AcTaO4 (I41/a) by HSE06 => theoretical energy band gap 6.57 eV
ScF3 (Pnma) by HSE06 => theoretical energy band gap 8.34 eV
NiMn2TiO6 (R-3) by r2SCAN+U => theoretical energy band gap 1.42 eV
AlTaWO6 (Cmmm) by HSE06 => theoretical energy band gap 0.57 eV